Crystal	Case	Method	Remark	¹⁷O quadrupolar coupling constant C_Q [MHz]
amorphous InGaZnO4	O atom (bonded to 1 In, 1 Ga and 1 Zn; 3.38 Å from the defect) at an O vacancy (charge 0; the missing O was bonded to 1 In and 2 Ga; nearest metals Ga at 1.9 Å, In at 2.2 Å, Ga at 3.0 Å, In at 3.0 Å and Zn at 3.5 Å)	LAK on r²SCAN geometries	such values missed their lab check; a learned potential made the glass; includes a lasting rearrangement of the glass; the sign means little, as η is near 1	-4.28